DFT results

At the r2SCAN with HSE06 band edges level, iron replacing hafnium in m-hafnium dioxide (remark: less sure for a partly filled d or f shell; the host's gap may be too narrow; this method missed its lab check) shows a charge-state transition level (2-/-) referenced to the VBM of 3.69 eV and a charge-state transition level (2-/-) under the CBM of 1.99 eV.
At the optB88-vdW//rev-vdW-DF2 level, Si3H8 adsorbed on the CO-precovered Si-terminated Mo3Si(110) surface (3.0 CO/nm²) (periodic surface cell of 1.35 square nanometres) (remark: the same calculation in rev-vdW-DF2 missed its lab check on clean surfaces; it may split as it lands) shows an adsorption energy E_ads (negative = bound) of -1.99 eV and a shift in adsorption energy vs. the clean surface (positive if weaker) of -0.03 eV.
At the r2SCAN+rVV10 level, initially bare ZrN(100), after replacing 7.2 N per nm² by 3 F each (0.84 nm² cell) (remark: a rebuilt layer, which a real surface needn't reach) shows a broken backbonds per supercell of 3.
According to HSE06 on r2SCAN geometries, an H that isn't a hydroxyl's at interstitial H (charge 0; with a neutral H atom or a hole on O) in amorphous Ga-Zn-O with Ga:Zn = 5:1 (remark: a learned potential made the glass; such forms are almost never the stable ones) has an isotropic part of the hydrogen-1 hyperfine tensor averaged over 6 sites of 1175 MHz, a ¹H hyperfine Fermi contact term (minimum over 6 sites) of 1108 MHz, a maximum isotropic ¹H hyperfine coupling constant over 6 sites of 1264 MHz and a site-to-site variation in the isotropic ¹H hyperfine coupling (1σ, 6 sites) of 59 MHz.
At the ωB97M-V//ωB97X-D3(BJ) level, the hfac⁺ (rearranged) + Mn(OH) + 2 e⁻ dissociative-ionization channel of e⁻ + Mn(OH)(hfac) in the gas phase (hfac: hexafluoroacetylacetonato) (remark: not checked against measurements) shows a thermodynamic threshold energy at 0 K of 14.71 eV.
At the DD-PBE0 on HSE06 geometries level, cadmium replacing silicon in zinc-blende Si0.5Ge0.5 (an ordered alloy, charge 0, spin 1, about C3v symmetry, nucleus: Si with 4 Ge at 2.37 to 2.41 Å, 4.79 Å from the atom with the most spin, mean of 3 alike) (remark: the ground state is unsure; probably depends on the cell's size; the isotropic part lacks core polarization) shows an isotropic HFCC of ²⁹Si of -1.47 MHz and an A_dip(²⁹Si) (A∥ = A_iso + 2A_dip) of -1.01 MHz.
At the HSE06 level, V_Si near the HfSiO4/Si(001) interface (0.4 Å into the Si from interface 1, the upper (001) face of Si against HfSiO4, at a site bonded to 2 O + 2 Si) (remark: one site in one model; this method missed its lab check) shows a Fermi contact coupling of 29Si at the atom carrying the most spin, charge state -1 of -229.1 MHz.
At the r2SCAN+rVV10 level, a single Al adatom at an A step (with a square microfacet), with Bi in every second site of its edge, of Al(111) (remark: this method missed its lab check on barriers; the adatom is metastable, as it's lower once it enters or rearranges the surface; the added element's arrangement is assumed) shows an activation energy for adatom hopping on the upper terrace of 0.054 eV, a step-edge diffusion barrier (hopping along the step's foot) of 0.228 eV, a descent saddle-point energy for the hop mechanism, relative to the upper-edge adsorption site of 0.594 eV, an Ehrlich–Schwoebel barrier for hopping (step-descent saddle energy minus terrace saddle energy) of 0.667 eV, an interlayer diffusion barrier by the exchange (push-out) mechanism, from the upper step edge of 0.018 eV and an Ehrlich–Schwoebel barrier for exchange (step-descent saddle energy minus terrace saddle energy) of 0.091 eV.
According to HSE06+D3(BJ), H at an interstitial site near the interface between the WS2 monolayer and its amorphous HfO2 overlayer (site in a-HfO2 at 5.6 Å from interface no. 2, bound to 1 O in the +1 state and to 3 Hf in the -1 state) (remark: one site in one model; one charge is only metastable; the H stays a proton, with its electrons on the stack's own atoms; its depth differs with its charge; this method missed its lab check) has a CTL (+1/0) referenced to the VBM of single-layer WS2 of 4.53 eV, an ε(+1/0) below the CBM of monolayer WS2 of -2.46 eV, a defect level (+1/0) above EV of a-HfO2 of 5.84 eV and a (+1/0) charge transition level below the CBM of amorphous HfO2 of -0.29 eV.
According to optB86b-vdW, a bilayer of GaSe-type GaInS2 (S-Ga-In-S from the bottom) on PtSe2 sliding from AbC AbbA to AbC BccB stacking (sites lettered from the bottom, anions in capitals, strained to a common lattice) (remark: not checked against measurements; sensitive to the choice of valence shells) has an interlayer binding energy (in AbC AbbA stacking) of 20.53 meV/Å², an activation energy for interlayer sliding from AbC AbbA stacking of 25.12 meV per unit cell, a sliding energy barrier per unit area out of AbC AbbA stacking of 2.100 meV/Å², an activation energy for interlayer sliding from AbC BccB stacking of 12.88 meV per unit cell and a peak interlayer shear stress (out of AbC AbbA stacking) of 486 MPa.
At the ωB97M(2) with measured sublimation enthalpies and rev-vdW-DF2's formation energy of the solid level, the reaction MoO2Br2(g) + 8/3 SiH3CH3(g) → MoSi2(s) + 2/3 SiBr3CH3(g) + 2 CO(g) + 7 H2(g) (remark: the same calculation in ωB97M-V missed its lab check) shows a ΔH(298 K) of reaction of 0.51 eV.
According to LDA, rock-salt SrO with 4 Mg for Sr in 16 formula units (one quasi-random cell, stress-free, space group P1, pseudocubic axes a ≤ b ≤ c) (remark: the same calculation in PBEsol on the r2SCAN+rVV10 structure missed its lab check) has a clamped-ion permittivity ε∞,a of 3.82, a high-frequency dielectric constant along b of 3.82 and an ε^∞_cc of 3.83.
According to LAK with a full core hole on r2SCAN geometries, an O atom (neighbours Ga at 1.83 Å (which has 4 O), Zn at 2.07 Å (4 O), In at 2.16 Å (6 O), In at 2.29 Å (6 O)) in amorphous In-Ga-Zn oxide (In:Ga:Zn = 1:1:2) (defect-free, quenched sample 8, 1 eV broadening, energy scale calibrated to ZnO's measured peak) (remark: not checked against measurements; a learned potential made the glass) has a X-ray absorption cross-section σ at O K-edge peak 1 of 4 of 1.08 Mb, a maximum cross-section σ_max of O K-edge absorption peak 2 of 4 of 1.16 Mb, an O K-edge absorption cross section at the 3rd of 4 peaks of 0.56 Mb and an absolute height of the 4th of 4 oxygen K-edge XAS peaks of 0.32 Mb.
According to PBEsol on r2SCAN geometries, zinc replacing aluminum in Mo3Al (Pm-3n) (remark: not checked against measurements) has a dissolution energy of Zn with elemental bulk Zn and Al as reference states of 0.89 eV.
At the DD-RSH-CAM level, tantalum in an interstitial position in ordered AlSb0.75As0.25 (P-43m) (ordered alloy) (remark: a lower state may be missing; this method missed its lab check on levels) shows a zero-phonon transition energy for hole capture by the q = +1 defect of 0.84 eV, a structural relaxation energy after a defect of charge +1 captures a hole of 0.12 eV, an average phonon energy ⟨ħω⟩ for hole trapping at a defect of charge +1 of 33 meV, a S (Huang–Rhys, lower bound) for h⁺ capture at q = +1 of 3.5, a ΔEb (classical, nonradiative hole capture, q = +1) of 1.12 eV and a peak emission energy Eem for hole capture at charge +1 (if radiative) of 0.72 eV.
At the PBE0-D3(BJ) on r2SCAN+rVV10 geometries level, the reaction W-O + NH3 → W-NH2 + H-O of one molecule with one W-O bond in WO3 glass (for cleavage of one 1.94 Å bond selected for a low transition-state energy, where the attacked W has 5 O neighbors and the departing O has 2 W neighbors, with an W–O–W angle of 105°) (remark: a learned potential made the glass; its cells are open ones, with large voids) shows a calculated band gap Eg at Γ of the pristine host (no molecule present) of 4.40 eV, a calculated Eg (supercell, Γ, pre-reaction complex) of 4.42 eV, a calculated Γ-point band gap of the cell at the transition state of 4.41 eV and a calculated Γ-point electronic gap of the cell in the reaction's final state of 4.29 eV.
At the r2SCAN level, InP (F-43m) with Hg on 6.25% of the In sites (1.2×10²¹ cm⁻³) (periodic array of neutral dopants, at the undoped r2SCAN+rVV10 lattice, no spin-orbit coupling) (remark: not checked against measurements) shows a number of free holes per dopant atom of 1.
At the harmonic transition-state theory on RPBE//rev-vdW-DF2 level, the reaction AlH(Cp)* → AlH* + (Cp)* on Al-terminated Ni2Al3(10-11) shows a 200 °C forward rate constant, log10(k/s⁻¹) of 9.1, a 300 °C forward rate constant, log10(k/s⁻¹) of 9.7, a 400 °C forward rate constant, log10(k/s⁻¹) of 10.2 and a log10 of the reverse rate constant in s⁻¹ at 300 °C, per site at unit coverages of 4.1.
At the HSE06 level, lanthanum replacing calcium neighboring sodium replacing calcium in calcium difluoride (Fm-3m) (ground-state structure at each charge state q) (remark: the supercell may bias an open shell's anisotropy; not checked against measurements) shows a thermodynamic transition level ε(0/-1) relative to the valence band maximum at a hydrostatic volumetric strain of -1.5% of 9.112 eV, a thermodynamic transition level ε(0/-1) relative to the valence band maximum at a hydrostatic volumetric strain of +1.5% of 9.029 eV, an ε(0/-1) − E_VBM at -2% (001) biaxial strain, lowest-energy orientation of 9.065 eV, an ε(0/-1) − E_VBM at +2% (001) biaxial strain, lowest-energy orientation of 8.835 eV, a CTL (0/-1) from the valence band edge at -1% strain, [110] uniaxial loading, most favourable orientation of 9.070 eV and a CTL (0/-1) from the valence band edge at +1% strain, [110] uniaxial loading, most favourable orientation of 9.035 eV.
According to PBEsol on HSE06 geometries, magnesium replacing aluminum neighboring magnesium replacing aluminum in wurtzite aluminium nitride (charge +1, spin 3/2, about C1 symmetry, nucleus: Al with 4 N at 1.86 to 1.91 Å, 3.74 Å from the atom with the most spin) (remark: not a gapped ground state in this method; the isotropic part lacks core polarization) has a ²⁷Al isotropic hyperfine coupling constant of -5.98 MHz and a b(²⁷Al) = (A∥ − A_iso)/2 of 0.37 MHz.
According to r2SCAN+rVV10, an unsupported 3-cation-layer Hf0.5Zr0.5O2 (011) slab cleaved from the antipolar Pbca phase (Miller indices referred to a 10.0 × 5.2 × 5.1 Å cell, alternating Hf and Zr planes, clean surface) (remark: not checked against measurements; the film left that phase as it relaxed, and what it became depends on the search) has an out-of-plane distance between metal-ion layers 1 and 2, numbered from each free surface and averaged over the two of 1.574 Å.
At the rev-vdW-DF2 level, the reaction SiClOCH3* → SiOCH3* + Cl* on Si-terminated ZrSi2(021) (axes c < a < b) (remark: this method missed its lab check) shows an intrinsic activation energy of the surface step, from the adsorbed reactant of 0.43 eV.
At the r2SCAN level, an O atom (bonded to 1 In and 2 Ga; 3.75 Å from the defect) at an O vacancy holding two H (charge +2; as one H on metal and a hydroxyl; the missing O was bonded to 2 In and 1 Ga; nearest metals Ga at 1.8 Å, In at 2.1 Å, In at 2.5 Å, Ga at 2.9 Å and Zn at 3.1 Å) in amorphous oxide with a metal composition of In:Ga:Zn = 2:3:1 (remark: such values missed their lab check; a learned potential made the glass) shows a ¹⁷O quadrupolar coupling constant C_Q of 4.50 MHz and an EFG asymmetry parameter η of 0.57.
According to PBEsol, the band of the torsion of OH bonded to Si (one mode per cell) at the reacting site after the step Hf-O-H* + SiMe3(NMe2) → Hf-O-SiMe3* + HNMe2 (earlier: HfCl4 binds at O-H and loses Cl as HCl, then H2O replaces the grafted group's Cl with OH, releasing HCl (three times)) on low-cristobalite SiO2(101) (single-silanol coverage: 4.9 nm⁻²) (slab model with a cell area of 1.6 nm²) (remark: such values missed their lab check in r2SCAN+rVV10; another conformer than in r2SCAN+rVV10; the product may have lower forms) has a wave number (harmonic) of 865 1/cm.